Calculated properties

the reaction Mo(N(CH3)2)4* → Mo(CH3NCH2)(N(CH3)2)3* + H* on Mo(321) precovered with 10.8 O per nm², 1.67 nm² cell
functional: optB88-vdW//rev-vdW-DF2
remark: the same calculation in rev-vdW-DF2 missed its lab check on clean surfaces' barriers; the layer rearranges into a higher form than its reference, and a lower one may exist
activation energy from the adsorbed reactant: 0.65 eV
transition-state energy referenced to the vapour-phase reactant: -2.95 eV
ΔE_TS relative to the clean surface (gas-phase reference for both): 0.79 eV

the reaction CH2C* → CHC* + H* on Sc/Si-terminated ScSi(010) (axes c < a < b)
functional: optB88-vdW//rev-vdW-DF2
remark: the same calculation in rev-vdW-DF2 missed its lab check
activation energy from the adsorbed reactant: 0.89 eV

the reaction Sc(Me-amd)Cp2* → ScCp2* + Me-amd* on Al/Sc-terminated Al3Sc(111) precovered with 10.3 Sc per nm², 2.03 nm² cell, Me-amd: N,N'-dimethylacetamidinate
functional: r²SCAN+rVV10//rev-vdW-DF2
remark: the same calculation in rev-vdW-DF2 missed its lab check on clean surfaces' barriers; may include the slab's own magnetism; the program warned about an electronic state; an adsorbate's ring lies on the surface, and has nearly left its metal; an adsorbed state may be short-lived; it may split as it lands; the barrier may be far too high, as the path may not begin at the reactant's lowest pose
activation energy from the adsorbed reactant: 0.97 eV

loss of one hydrogen atom from CH3* to give CH2* + H* on Rh(211) precovered with CH3 at 7.5 per nm², surface cell area 1.07 nm²
functional: optB88-vdW//rev-vdW-DF2
remark: the same calculation in rev-vdW-DF2 missed its lab check on clean surfaces' barriers; the layer rearranges into a higher form than its reference, and a lower one may exist
activation energy from the adsorbed reactant: 0.48 eV
ΔE_TS relative to the clean surface (gas-phase reference for both): 1.17 eV